Simulation summary

With r2SCAN+rVV10, we obtain for PdAg2Au2 (space group Pmmm) (1:1 superlattice) (remark: doubtful: it includes the strain energy of another functional's geometry) a formation energy of -0.1 eV per atom. With PBEsol, we obtain for NbNi2 (space group Fd-3m) a formation energy of -0.2 eV per atom. With PBEsol, we obtain for NbVRe2B4 (space group Amm2) a volume of 10 Å³ per atom. Calculations on Ni2TeS6 (space group P-31m) with PBEsol yield a bulk modulus of 63 GPa. With PBEsol, we obtain for BaPbZn2Sb2F2 (space group P21/m) (2 + 2 superlattice) a volume of 22 Å³ per atom. With r²SCAN, we obtain for Pt10CdIn (space group Cmmm) (1:1 superlattice) a formation energy of -0.2 eV per atom. Calculations on ScNi4Au (space group F-43m) with r²SCAN yield a volume of 13 Å³ per atom. Calculations on Y4C2SeS (space group R3m) (1 + 1 superlattice) with HSE06 yield a density of 5.221 g/cm³, a mean distance to the nearest neighbour of 2.607 Å, a lattice constant a of 3.693 Å, a lattice constant c of 39.63 Å, a mean distance from S to its 6 nearest neighbours of 2.859 Å and a mean distance from Se to its 6 nearest neighbours of 2.936 Å.